Calculated properties

Task: estimate the DFT (r2SCAN) result for a Ga atom (bonded to 4 O; 3.74 Å from the defect) at an O vacancy with one H 3.6 Å away (charge -1; as H on metal; the missing O was bonded to 3 In and 1 Ga; the metals nearest to the vacant site are Ga at 1.3 Å, In at 1.7 Å, In at 2.6 Å, In at 2.6 Å and In at 3.7 Å) in amorphous In-Ga oxide (In:Ga = 3:1) (remark: such values missed their lab check; a learned potential made the glass; metals trap two of the electrons, and in HSE06 such forms are almost never as stable as charge +1).
Answer: ⁷¹Ga quadrupole coupling C_Q (eQV_zz/h) 21.4 MHz and EFG tensor asymmetry 0.75

Q: What does PBEsol on rescaled r²SCAN geometries give for N trapped at a vacancy of Pt in PtAl2 (Fm-3m) (remark: not checked against measurements; the lowest interstitial has a host atom off its site, which may take a high barrier to reach; in the undisturbed crystal it would dissolve less, bind to vacancies much more strongly and perhaps move faster)?
A: The base-10 logarithm of the number of vacancies per host atom needed to bind half of the nitrogen atoms at 100 °C is -21.8, the base-10 logarithm of the number of vacancies per host atom needed to bind half of the nitrogen atoms at 400 °C is -12.1 and the base-10 logarithm of the number of vacancies per host atom needed to bind half of the nitrogen atoms at 800 °C is -7.6.

Task: estimate the DFT (r2SCAN) result for an added Hf atom in a-SiN:H (H content 20 at.%) (charge state +3, ground-state site in each structural model, averaged over models) (remark: the glass is a bond-switching model; the guest binds to a flaw of the glass in some cells).
Answer: net atomic charge of Hf from Bader analysis 2.17 e and total magnetisation 1 μB

Task: estimate the HSE06 ΔSCF on r²SCAN+rVV10 geometries result for an Al atom (bonded to 3 O and Al of the surface) of the adsorbed product of the step O-H* + (O)2AlEt* → (O)3Al* + C2H6 (earlier: AlEt3 monomer binds at O-H and loses Et as C2H6, then the grafted group loses Et as C2H6 to another O-H) on hydroxylated α-Al2O3 (0001) facet with bridge-bonded OH at a surface concentration of 15.3/nm² (adsorbed at an areal density of 0.73/nm²) (remark: its lab check passed, but had no case like this; its calibration, in a metal, may not carry over; the product may have lower forms).
Answer: BE(Al 2p3/2) relative to E_vac of the surface prior to adsorption (single-line experimental calibration) 77.37 eV

Task: estimate the hybrid DFT (HSE06) result for C on the O site of an amorphous HfO2 film stacked between Ru(0001) electrodes (3-fold Hf-coordinated site in a-HfO2, 9.2 Å from the electrode's outermost plane at interface 1, 10.5×10¹³ cm⁻²) (remark: one site in one model; includes a wider rearrangement of the stack; a lone defect's would differ; includes a false magnetism of the electrode; far spins add noise; not checked against measurements).
Answer: E_form at the electrode EF vs. graphite and molecular O2 6.37 eV

Task: estimate the DD-RSH-CAM result for interstitial Ru in 2H-MoTe2 (P63/mmc).
Answer: dNN(Ru–Mo) at q = +1 2.59 Å, dNN(Ru–Te) at q = 0 2.59 Å and dNN(Ru–Mo) at q = -1 2.41 Å

Task: estimate the RPBE//rev-vdW-DF2 result for the reaction Ni(CH2CHCH2)(Cp)* → Ni(CH2CHCH)(Cp)* + H* on Ni-terminated δ-Ni2Si(100) (axes b < a < c) precovered with 22.9 Ni per nm² (A = 1.05 nm²) (remark: an adsorbate's ring lies on the surface, and has nearly left its metal; an adsorbed state may be short-lived; the barrier may be too high, as the path starts above the reactants' lowest state; the program warned about an electronic state).
Answer: activation energy from the adsorbed reactant 0.56 eV

Task: estimate the hybrid DFT (HSE06) result for F_O in amorphous Ga-Zn oxide (Ga:Zn = 5:1) (averaged over 8 sites with 3 Ga around the substituted O) (remark: a learned potential made the glass; not checked against measurements).
Answer: Fermi level, counted upwards from the conduction band minimum, at which the ion takes two electrons and parts into a neutral O vacancy and a distant ion (charge +1) -0.12 eV

Q: What does DD-r²SCAN give for the tantalum–nitrogen complex (Ta_Hf–N_O) in monoclinic hafnium(IV) oxide (P21/c) (O site with Hf coordination number 3 and average bond distance 2.08 Å, supercell moment 1 μB for charge +3, 0 μB for charge +2, metastable atomic arrangement for charge +2) (remark: one charge is never the lowest (negative U); the pair isn't bound at some charges; the host also self-traps holes; such values missed their lab check)?
A: The spectral width of the emission at T = 0 K (h⁺ capture, initial q = +2) is 0.56 eV.

Q: What does r²SCAN+rVV10 give for AsH3 on defective single-layer MoS2 (unsupported), with 1 in 16 S sites of the top S layer vacant (adsorbed without dissociation, 0.72/nm²)?
A: The substrate deformation energy E_def,sub is 0.00 eV, the ΔE_def of the adsorbate is 0.00 eV, the interaction term of the adsorption energy, with adsorbate and surface in their deformed geometries is -0.24 eV, the nonlocal correlation contribution to the adsorption energy (dispersion) is -0.17 eV, the ΔZPE_ads is 0.01 eV and the highest harmonic wavenumber of the adsorbate is 2196 1/cm.

Task: estimate the harmonic transition-state theory on RPBE//rev-vdW-DF2 result for the reaction CH3CH(CH3)N* → CH3C(CH3)N* + H* on Al/Cu-terminated θ-CuAl2(101).
Answer: log10 of the forward rate constant in s⁻¹ at 200 °C -0.7, log10 of the forward rate constant in s⁻¹ at 300 °C 1.7, log10 of the forward rate constant in s⁻¹ at 400 °C 3.4 and log10 of the reverse reaction rate per site in s⁻¹ at unit coverages and 300 °C 2.4

Q: What does LC-ωPBE-D3(BJ)/SMD//B3LYP-D4 give for the aqueous oxidation of the Si-H bond of SiH-H on an edge of a ten-atom cage cut from silicon and capped with H, as on a (100) face (a cluster model of silicon) by peracetic acid with HF (3 extra waters included explicitly, relative to the preassociated etchant at 1 M, single-step oxidation path) (remark: this method missed its lab check; the change with temperature is unreliable)?
A: The log10 k (Eyring, per bond, k in s⁻¹, 80 °C, 1 M preassociated etchant) is -10.9.

Task: estimate the r²SCAN-D4/SMD//B3LYP-D4 result for the cleavage of the Al–O bond of the aluminum silicate cluster model Al(OH)2(H2O)-OSi(OH)3 by OH⁻ in water (reactants plus 3 explicit H2O, etchant conc. 1 M, hydrolysis route) (remark: this method missed its lab check; the metal has fewer neighbors than in many solids, so may react far more easily than its film; the metal may hold too few waters; ωB97M-V's barriers on metals are below measured ones; forms with a further bridge, which can be much lower, were left out).
Answer: Gibbs free energy barrier at 25 °C (largest rise from the reactants or any preceding minimum) 54.0 kJ mol⁻¹ and lg(k/s⁻¹) per bond from Eyring theory at 25 °C and c(etchant) = 1 mol/L 3.3

Q: What does rev-vdW-DF2 give for SiH3Cl adsorbed on Si-terminated C54-TiSi2(111) precovered with 5.9 I per nm² (1.36 nm² cell) (remark: this method missed its lab check on clean surfaces; the layer has a lower arrangement that the search missed)?
A: The adsorption energy E_ads (negative = bound) is -0.33 eV.

Q: What does PBE0-D3(BJ)//ωB97X-D3(BJ) give for gaseous Co(EtCp)(OH) (name: (ethylcyclopentadienyl)(hydroxo)cobalt) (remark: not checked against measurements)?
A: The vertical ionization energy is 7.89 eV, the electron affinity (vertical) is 0.67 eV, the adiabatic electron affinity (AEA) is 0.89 eV and the VDE (anion) is 0.97 eV.

Q: What does HSE06 ΔSCF on r²SCAN+rVV10 geometries give for a Si atom (in H5O3Si2; bonded to H, O and Si, and to O of the surface) of the adsorbed product of the step O-SiH2(SiH3)* + O3 → O-SiH(SiH3)(OOOH)* (earlier: Si3H8 binds at O-H and loses SiH3 as SiH4) on hydroxylated α-cristobalite SiO2(101) (single silanols, 4.9 OH/nm²) (adsorbed at an areal density of 0.61/nm²) (remark: its lab check passed, but had no case like this; the product may have lower forms)?
A: The BE(Si 2p3/2) relative to E_vac of the surface prior to adsorption (single-line experimental calibration) is 107.39 eV and the ΔBE(Si 2p3/2) vs. the substrate peak is -1.30 eV.

Q: What does HSE06 ΔSCF on r²SCAN+rVV10 geometries give for a C atom (in a molecule with no bond to the surface; bonded to 3 F and C) of intact adsorbed CF3COOH on Si(100)-(2×1), with one OH and one H on each dimer, and every OH on the same side of the row (coverage 0.85 per nm²) (remark: not checked against measurements; the surface is metastable, as it has a lower form; at best metastable, as a reacted form is lower; less sure, as electrons probably drifted into a level that the hole pulls down)?
A: The ΔBE(C 1s) vs. C bonded to 3 F and C in CF3COOH(g) is -1.60 eV.

Q: What does r²SCAN ΔSCF on r²SCAN+rVV10 geometries give for an F atom (in F5W; bonded to W, and to Mg of the surface; one of 3 alike) of the adsorbed product of the step WF6 → WF5* + F* on bare MgO(100) (coverage 0.71 per nm²) (remark: its lab check passed, but had no case like this; the product may have lower forms)?
A: The BE(F 1s) relative to E_vac of the surface prior to adsorption (single-line experimental calibration) is 689.42 eV.

Q: What does DFT (r2SCAN) give for interstitial cadmium diffusion in cubic titanium(III) nitride (Fm-3m) (remark: not checked against measurements)?
A: The migration barrier in all three dimensions is 0.51 eV and the highest saddle-point energy along the Cd diffusion path relative to bulk Cd is 14.83 eV.

Task: estimate the HSE06 on r²SCAN+rVV10 geometries result for Hf0.5Zr0.5O2 + 3.12 at.% Ba (cation basis), orthorhombic Pbca, antipolar, with 1.56% of O sites empty to balance the dopant charge (epitaxially strained to the (111) plane of the polar phase at +3% biaxial strain, in its own lowest-energy orientation, single Zr16Hf15BaO63 SQS) (remark: not checked against measurements).
Answer: calculated bandgap energy (counting any defect levels) 5.3 eV

Q: What does HSE06 on r²SCAN geometries give for Zn2SnO4 (P4122) with H on 3.12% of the O sites (1.5×10²¹ cm⁻³) (periodic array of neutral dopants, site beside 3 Zn and 1 Sn, at the undoped r2SCAN lattice, site symmetry 1, no spin-orbit coupling) (remark: this method missed its lab check)?
A: The calculated band-gap change ΔEg for jellium electron doping of the pure host to the same carrier concentration is -0.165 eV, the optical band gap widening (undoped host, same electron concentration, jellium background) is 1.274 eV, the optical effective mass m*_opt of the dopant-free host with as many extra electrons and a uniform neutralizing background is 0.440 m_e and the Drude plasma frequency of the pristine host with the same electron concentration and a uniform compensating background is 2.20 eV.

Q: What does LAK on r²SCAN geometries give for a Zn atom (bonded to 4 O; 2.41 Å from the defect) at an O vacancy (charge +2; the missing O was bonded to 4 Zn; nearest metals Zn at 2.1 Å, Zn at 2.4 Å, Zn at 2.5 Å, Zn at 3.1 Å and Zn at 3.2 Å) in amorphous In-Zn-O with In:Zn = 1:5 (remark: such values missed their lab check; a learned potential made the glass; includes a lasting rearrangement of the glass)?
A: The ⁶⁷Zn NQCC (C_Q) is 41.6 MHz.

Q: What does rev-vdW-DF2 give for an ordered monolayer of the carboxylic acid C5H10O2 (R-COOH → RCOO* + ½ H2, R = butyl) on clean platinum (111) surface (coverage 5 molecules nm⁻², 1 per surface cell)?
A: The tail gauche bond count is 0 per cell, the average number of bonds between adsorbate and surface, Nb is 2 per molecule and the mean bond length between adsorbate O and surface Pt is 2.12 Å.

Q: What does DFT (r2SCAN) give for dissolved Sc in NiAl (Pm-3m) (rich limits set by the pure elements or spontaneous vacancies, ignoring other compounds) (remark: this method missed its lab check; this route is in doubt)?
A: The Q (V_Ni mechanism, equilibrium, Ni-rich, from the most stable site) is 6.65 eV, the activation energy for Al-vacancy-mediated diffusion at equilibrium under Ni-rich conditions, referenced to the most stable site is 2.84 eV, the activation energy for Ni-vacancy-mediated diffusion at equilibrium under Al-rich conditions, referenced to the most stable site is 3.48 eV and the Q (V_Al mechanism, equilibrium, Al-rich, from the most stable site) is 3.89 eV.